antifluorite diberyllium boride(311) surface (Fm-3m, #225), 11.0 Å film
functional: r2SCAN
remark: doubtful: it includes the strain energy of another functional's geometry
surface energy γ: 3.08 J m-2

trigonal Y3C2I(11-20) surface (P-3m1, #164), 5.6 Å film
functional: PBE
surface energy γ: 1.34 J m-2

trigonal Al3Ni2Co(10-10) surface (P-3m1, #164), 14.0 Å film
functional: PBE
remark: doubtful: it includes the strain energy of another functional's geometry
surface energy γ: 1.96 J m-2

hcp aluminum(10-10) surface (P6_3/mmc, #194), 12.3 Å film
functional: EAM (force field)
surface energy γ: 0.90 J m-2
observed: Al (Fm-3m): mean surface energy = 0.98 J/m² (solid-vapor surface)

ε-SnCu3(100) surface (Pmmn, #59), 8.5 Å film
functional: PBE
remark: doubtful: it includes the strain energy of another functional's geometry
surface energy γ: 0.92 J m-2

rhombohedral NbScC2(11-20) surface (R-3m, #166), 8.0 Å film
functional: PBE
surface energy γ: 2.95 J m-2

thortveitite (Sc2Si2O7) (C2/m), (110) surface, 15.4 Å film
functional: SevenNet-0 (machine-learned potential)
surface energy γ: 0.87 J m-2

orthorhombic HfWO4(010) surface (Pmmm, #47), 10.3 Å film
functional: PBE
remark: doubtful: it includes the strain energy of another functional's geometry
surface energy γ: 1.07 J m-2

rhombohedral AlTa(10-10) surface (R-3m, #166), 4.2 Å film
functional: PBE
surface energy γ: 1.83 J m-2

rhombohedral CuSrBaO2Br(11-20) surface (R3m, #160), 6.1 Å film
functional: MACE-MPA-0 (machine-learned potential)
surface energy γ: 0.52 J m-2

orthorhombic SrF2 (strontium fluoride) (Pnma, #62), (001) slab, 11.1 Å film
functional: PET-MAD-S 1.6 (machine-learned potential)
surface energy γ: 0.64 J m-2
observed: SrF2 (fluorite, Fm-3m): surface energy = 0.356 J/m² (controlled cleavage)

rhombohedral ordered Ga0.5Al0.5P(11-20) surface (R3m, #160), 7.8 Å film
functional: PBE+D3
remark: doubtful: it includes the strain energy of another functional's geometry
surface energy γ: 1.03 J m-2

hexagonal AlAg(11-20) surface (P-6m2, #187), 5.8 Å film
functional: PBEsol
surface energy γ: 1.05 J m-2

cooperite (platinum monosulfide), (101) slab, 12.1 Å film
functional: r2SCAN
surface energy γ: 0.91 J m-2

orthorhombic ordered Cd0.5Zn0.5F2(100) surface (Cmmm, #65), 13.9 Å film
functional: r2SCAN
remark: doubtful: it includes the strain energy of another functional's geometry
surface energy γ: 0.62 J m-2

rhombohedral Ta2CAl(11-20) surface (R-3m, #166), 4.6 Å film
functional: PBEsol
surface energy γ: 2.77 J m-2